Simulation summary

TbNi4As2 [P42/mnm]; r2SCAN; EFG V<sub>zz</sub> (Ni): -1.68 ×10²¹ V/m²; asymmetry parameter of the electric field gradient at Ni: 0.06; Ni NQCC (absolute value): 6.57 MHz; highest pure quadrupole resonance frequency of nickel: 3.29 MHz; EFG V<sub>zz</sub> (As): 7.20 ×10²¹ V/m²; asymmetry parameter of the electric field gradient at As: 0.79
Co<sub>3</sub>CrP<sub>4</sub>O<sub>16</sub> [Pm]; r2SCAN+U; bulk modulus K: 71 GPa
RuNiSrO<sub>6</sub> [C2]; r2SCAN+U; saturation magnetization: 0.20 T
C<sub>3</sub>H<sub>5</sub>N<sub>5</sub>O [P2<sub>1</sub>/c]; r2SCAN+rVV10; b-axis electron effective mass: 0.88 m₀; effective mass of electrons at an angle of 15° to the crystallographic c axis: 1.9 m₀; effective electron mass at 15° to the a* axis: 5.0 m₀
Co<sub>4</sub>TiSc<sub>3</sub> [P4/mmm]; r2SCAN; unscreened Drude plasma frequency ħω_p: 4.27 eV; minimum unscreened plasma energy over polarizations: 4.10 eV; lowest-energy plasmon: 14.18 eV; solar-weighted absorptance of an optically thick sample: 49 %; visible light transmission (VLT) through a 10 nm film: 21 %; hyperbolic bandwidth: 0.00 eV
RhSb<sub>2</sub>O<sub>6</sub> [P4<sub>2</sub>/mnm]; r2SCAN; Bader volume averaged over Rh sites: 12.4 Å3; Bader volume averaged over Sb sites: 10.3 Å3; Bader volume averaged over O sites: 12.3 Å3
GaPt<sub>3</sub>Y<sub>2</sub>Si<sub>4</sub> [P-4m2]; r2SCAN; plasma frequency ω<sub>p</sub>: 4.88 eV; root-mean-square Fermi velocity: 7.30 ×10⁵ m/s; resistivity–mean free path product (ρλ): 16.0 ×10⁻¹⁶ Ω m²; smallest principal plasma frequency: 2.68 eV; plasma frequency along the direction where it is highest: 5.67 eV; electrical resistivity times electron mean free path (ρ·λ) for transport along the best axis: 12.2 ×10⁻¹⁶ Ω m²
Bi<sub>4</sub>In<sub>2</sub>CaBa<sub>2</sub> [C2/m]; r2SCAN+rVV10; N(E<sub>F</sub>) including spin-orbit coupling: 0.25 per eV per atom
CaAu2Zn9 [I41/amd]; r2SCAN; EFG V<sub>zz</sub> (Ca): 0.00 ×10²¹ V/m²
BaPtZn [P63/mmc]; r2SCAN; cell volume per atom: 26.1 Å³/atom
CeTlNa<sub>2</sub>I<sub>6</sub> [R3]; r2SCAN+U; calculated smallest valence-to-conduction band separation at the same k-point: 2.10 eV; calculated E<sub>g</sub> (with SOC): 2.01 eV
HfNi15Sn4 [P4/mmm]; r2SCAN; ρλ figure of merit along the worst transport axis: 42.9 ×10⁻¹⁶ Ω m²
Sr2Pd4In3Bi [P-4m2]; r2SCAN; Bi NQCC (absolute value): 299 MHz; highest pure quadrupole resonance frequency of bismuth: 49.8 MHz
Ni5Al2Ge [I4/mmm]; r2SCAN; EFG V<sub>zz</sub> (Al): -0.73 ×10²¹ V/m²; asymmetry parameter of the electric field gradient at Al: 0.00; Al NQCC (absolute value): 2.59 MHz; highest pure quadrupole resonance frequency of aluminum: 0.776 MHz; EFG V<sub>zz</sub> (Ge): 2.05 ×10²¹ V/m²; asymmetry parameter of the electric field gradient at Ge: 0.00
BeZnSe<sub>2</sub> [Pmn2<sub>1</sub>]; r2SCAN; EFG V<sub>zz</sub> (Zn): -0.50 ×10²¹ V/m²; asymmetry parameter of the electric field gradient at Zn: 0.56; Zn NQCC (absolute value): 1.46 MHz; highest pure quadrupole resonance frequency of zinc: 0.416 MHz; EFG V<sub>zz</sub> (Be): -0.051 ×10²¹ V/m²; asymmetry parameter of the electric field gradient at Be: 0.25
LaTl<sub>2</sub>P<sub>2</sub>S<sub>7</sub> [C2/m]; r2SCAN+rVV10; mean net atomic charge of Tl from Bader analysis: 0.70 e; mean net atomic charge of La from Bader analysis: 1.96 e; mean net atomic charge of P from Bader analysis: 1.53 e; mean net atomic charge of S from Bader analysis: -0.92 e